formula & system & functional & remark & result \\
\hline
amorphous Al2O3 with 7.2 OH per nm² & F atom (in ClF; bonded to Cl) of reacted ClF3 (split into ClFO (with O from the slab, with no bond to the surface) and 2 × F (on Al)), coverage 0.90 per nm² & r2SCAN ΔSCF on r2SCAN+rVV10 geometries & its lab check passed, but had no case like this; one small patch, and a learned potential made the glass; the surface is metastable, as it has a lower form; other products may be lower; less sure, as electrons probably drifted into a level that the hole pulls down & core-level F 1s binding energy (from the vacuum level of the adsorbate-free surface, calibrated to one measured line) 690.75 eV \\
clean (111) surface of iridium & F atom (bonded to S; F-S 1.67 Å; one of 2 alike) of intact adsorbed SF4, coverage 0.98 per nm² & r2SCAN ΔSCF on r2SCAN+rVV10 geometries & its lab check passed, but had no case like this; at best metastable, as a reacted form is lower & core-level F 1s binding energy (from the Fermi level, calibrated to one measured line) 684.75 eV \\
α-cristobalite SiO$_{2}$(101) surface with 2.4 OSi(CH3)3 and 2.4 OH groups per nm² & F atom (bonded to C of the surface; accepting an H bond from O) of reacted XeF2 (split into Xe (with no bond to the surface), F (on Si) and CH3F (with CH3 from the slab, with no bond to the surface)), coverage 0.61 per nm² & PBEsol ΔSCF on r2SCAN+rVV10 geometries & its lab check passed, but had no case like this; one of several forms of this termination; other products may be lower & core-level F 1s binding energy (from the vacuum level of the adsorbate-free surface, calibrated to one measured line) 691.68 eV \\
SiO$_{2}$ on the {0001} faces of 4H-SiC (structural model 3) & added F atom (bonded to 1 C at 1.43 Å; 0.7 Å into the amorphous SiO2 from the interface at the C face (000-1) of 4H-SiC) at a C dangling bond (backed by three Si) with added F (charge 0; at the interface at the C face (000-1) of 4H-SiC) in a stack & HSE06 ΔSCF & atoms' shifts narrowly missed their lab check; one small model of the interface & core-level F 1s binding energy (from the valence band maximum of 4H-SiC, calibrated to one measured line) 684.02 eV \\
fluorinated (001) surface of monoclinic HfO$_{2}$ with a bridging F coverage of 7.6 nm⁻² & F atom (bonded to Hf of the surface) of reacted HF (split into F (on Hf) and H (on O)), coverage 0.95 per nm² & r2SCAN ΔSCF on r2SCAN+rVV10 geometries & its lab check passed, but had no case like this; one of several forms of this termination; the surface is metastable, as it has a lower form; other products may be lower & core-level F 1s binding energy (from the vacuum level of the adsorbate-free surface, calibrated to one measured line) 689.85 eV \\
clean NiSi(010) slab (Miller indices referred to the Pnma cell with b shortest) & F atom (bonded to Si of the surface) of reacted BF3 (split into BF2 (on Si) and F (on Si)), coverage 0.89 per nm² & PBEsol ΔSCF on r2SCAN+rVV10 geometries & its lab check passed, but had no case like this; the thin slab distorts; the surface is metastable, as it has a lower form; other products may be lower & core-level F 1s binding energy (from the Fermi level, calibrated to one measured line) 685.04 eV \\
clean (0001) surface of ruthenium & F atom (bonded to Ta; F-Ta 1.87 Å) of intact adsorbed TaF5, coverage 0.99 per nm² & r2SCAN ΔSCF on r2SCAN+rVV10 geometries & its lab check passed, but had no case like this & core-level F 1s binding energy (from the Fermi level, calibrated to one measured line) 684.33 eV \\
amorphous HfO$_{2}$/amorphous In$_{3}$GaZn$_{2}$O$_{8}$ heterostructure & added F atom (bonded to 1 Zn at 1.99 Å, 1 Hf at 2.17 Å and 1 Ga at 2.17 Å; 0.6 Å into the amorphous In3GaZn2O8 from the interface) at an O vacancy with added F (charge +1; 0.6 Å into the amorphous In3GaZn2O8 from the interface) in a stack & r2SCAN ΔSCF on HSE06 geometries & atoms' shifts narrowly missed their lab check; one small model of the interface; includes a wider rearrangement of the stack & core-level F 1s binding energy (from the valence band maximum of amorphous In3GaZn2O8, calibrated to one measured line) 684.18 eV \\
clean (111) surface of copper & F atom (bonded to Ta; F-Ta 1.84 Å) of intact adsorbed TaF5, coverage 1.14 per nm² & r2SCAN ΔSCF on r2SCAN+rVV10 geometries & its lab check passed, but had no case like this; a charge-transfer final state, so the main line may lie higher & core-level F 1s binding energy (from the Fermi level, calibrated to one measured line) 685.66 eV \\
Mo(110) slab with a p(2×1) array of O adatoms in threefold-coordinated hollows (½ monolayer) & F atom (bonded to Si; F-Si 1.61 Å) of intact adsorbed SiF4, coverage 0.89 per nm² & PBEsol ΔSCF on r2SCAN+rVV10 geometries & its lab check passed, but had no case like this; partly dissociated, with a bond stretched by over 18%; at best metastable, as a reacted form is lower & core-level F 1s binding energy (from the Fermi level, calibrated to one measured line) 685.43 eV \\
bare, unpassivated (001) surface of the C54 polymorph of TiSi$_{2}$ & F atom (bonded to Ti of the surface; one of 2 alike) of reacted NF3 (split into N (on Si and Ti), F (on Si) and 2 × F (on Ti)), coverage 0.64 per nm² & PBEsol ΔSCF on r2SCAN+rVV10 geometries & its lab check passed, but had no case like this; the thin slab distorts; the surface is metastable, as it has a lower form; other products may be lower & core-level F 1s binding energy (from the Fermi level, calibrated to one measured line) 683.74 eV \\
Si(100)-(2×1), with one H on each dimer atom & F atom (in F4S, which has no bond to the surface; bonded to S; F-S 1.56 Å; one of 2 alike) of reacted SF6 (split into F4S (with no bond to the surface) and 2 × F (on Si)), coverage 0.85 per nm² & r2SCAN ΔSCF on r2SCAN+rVV10 geometries & its lab check passed, but had no case like this; other products may be lower; less sure, as electrons probably drifted into a level that the hole pulls down & core-level F 1s binding energy (from the vacuum level of the adsorbate-free surface, calibrated to one measured line) 693.22 eV \\
bare RuAl(110) surface & F atom (in F5Mo; bonded to Mo) of reacted MoF6 (split into F5Mo (on Al and Ru) and F (on Al and Ru)), coverage 1.00 per nm² & RPBE ΔSCF on r2SCAN+rVV10 geometries & its lab check passed, but had no case like this; other products may be lower & core-level F 1s binding energy (from the Fermi level, calibrated to one measured line) 684.22 eV \\
clean (110) surface of tungsten & F atom (bonded to Si) of intact adsorbed SiF4, coverage 0.88 per nm² & PBEsol ΔSCF on r2SCAN+rVV10 geometries & its lab check passed, but had no case like this; partly dissociated, with a bond stretched by over 18%; at best metastable, as a reacted form is lower & core-level F 1s binding energy (from the Fermi level, calibrated to one measured line) 685.69 eV \\
hydroxylated monoclinic ZrO2(-111), with 4.5 bridging OH per nm² & F atom (bonded to Zr of the surface; F-surface Zr 2.20 Å) of reacted NF3 (split into NO (with O from the slab, with no bond to the surface) and 3 × F (on Zr)), coverage 0.75 per nm² & HSE06 ΔSCF on r2SCAN+rVV10 geometries & its lab check passed, but had no case like this; other products may be lower; less sure, as electrons probably drifted into a level that the hole pulls down & core-level F 1s binding energy (from the vacuum level of the adsorbate-free surface, calibrated to one measured line) 688.74 eV \\
bare AlN(10$\bar{1}$0) surface & F atom (bonded to Al of the surface; F-surface Al 1.67 Å; one of 2 alike) of reacted NF3 (split into N (on N) and 3 × F (on Al)), coverage 1.08 per nm² & PBEsol ΔSCF on r2SCAN+rVV10 geometries & its lab check passed, but had no case like this; other products may be lower & core-level F 1s binding energy (from the vacuum level of the adsorbate-free surface, calibrated to one measured line) 689.02 eV \\
distorted, bare (100) slab of cubic TaN & F atom (bonded to Mo; 3.4 Å above the adsorbate-free surface's top heavy atom) of intact adsorbed MoF6, coverage 0.65 per nm² & PBEsol ΔSCF on r2SCAN+rVV10 geometries & its lab check passed, but had no case like this; the thin slab distorts; the surface is metastable, as it has a lower form; the slab is probably too thin, so it may be 0.4 eV off; at best metastable, as a reacted form is lower & core-level F 1s binding energy (from the Fermi level, calibrated to one measured line) 682.92 eV \\
fluorinated bixbyite Y2O3(111), with 9.3 F per nm² & surface F atom (bonded to 3 Y; 0.3 Å below the surface's top heavy atom; one of 15 alike) & r2SCAN ΔSCF on r2SCAN+rVV10 geometries & its lab check passed, but had no case like this; one of several forms of this termination & core-level F 1s binding energy (from the vacuum level, calibrated to one measured line) 689.66 eV \\
β-Si3N4(0001) with 6.0 F and 6.0 NH per nm² & F atom (bonded to Si of the surface) of reacted F2 (split into F (on N) and F (on Si)), coverage 0.67 per nm² & PBEsol ΔSCF on r2SCAN+rVV10 geometries & its lab check passed, but had no case like this; other products may be lower & core-level F 1s binding energy (from the vacuum level of the adsorbate-free surface, calibrated to one measured line) 691.36 eV \\
amorphous SiO$_{2}$/amorphous InGaZnO$_{4}$ heterostructure & added F atom (bonded to 1 Ga at 1.90 Å and 1 In at 2.19 Å with an angle of 115°; 1.3 Å into the amorphous InGaZnO4 from the interface) at an O vacancy with added F (charge +1; 1.3 Å into the amorphous InGaZnO4 from the interface) in a stack & r2SCAN ΔSCF on HSE06 geometries & atoms' shifts narrowly missed their lab check; one small model of the interface; includes a wider rearrangement of the stack & core-level F 1s binding energy (from the valence band maximum of amorphous InGaZnO4, calibrated to one measured line) 683.74 eV \\
Si(001) with an overlayer of SiO$_{2}$ (model 3) & added F atom (bonded to 1 Si at 1.59 Å; 0.3 Å into the amorphous SiO2 from the interface) at a Si dangling bond (backed by two Si and one O) with added F (charge 0; 0.2 Å into the Si from the interface) in a stack & r2SCAN ΔSCF on HSE06 geometries & atoms' shifts narrowly missed their lab check; one small model of the interface & core-level F 1s binding energy (from the valence band maximum of Si, calibrated to one measured line) 685.52 eV \\
stack of HfO$_{2}$ (monoclinic, (010) orientation) between TiN(001) electrodes with its oxygen content raised by 3.7 atoms/nm² & added F atom (bonded to 2 Hf at 2.02 to 2.10 Å with an angle of 108°; 2.6 Å into the monoclinic HfO2(010) from the electrode's outer plane) at interstitial F (2.6 Å into the monoclinic HfO2(010) from the electrode's outer plane) in a stack & r2SCAN ΔSCF & atoms' shifts narrowly missed their lab check; one small model of the interface; includes a wider rearrangement of the stack; the oxide's binding energies are probably too high & core-level F 1s binding energy (from the Fermi level, calibrated to one measured line) 685.05 eV \\
Si0.5Ge0.5(100)-(2×1), with one H on each dimer atom & F atom (in C2H2F3O2; bonded to C; one of 3 alike) of reacted CF3COOH (turned into C2H2F3O2 (with H from the slab, on Si)), coverage 0.82 per nm² & PBEsol ΔSCF on r2SCAN+rVV10 geometries & one random arrangement of the alloy; other products may be lower & core-level F 1s binding energy (from the vacuum level of the adsorbate-free surface, calibrated to one measured line) 692.91 eV \\
gaseous tetrakis(trifluorophosphine)nickel (Ni(PF3)4) & F atom (bonded to P; one of 12 alike), isolated molecule & HSE06 ΔSCF on r2SCAN+rVV10 geometries & its lab check passed, but lacked some of these elements & core-level F 1s binding energy (from the vacuum level, calibrated to one measured line) 693.91 eV; core-level F 1s binding-energy shift (relative to F bonded to H in gaseous HF) -0.40 eV \\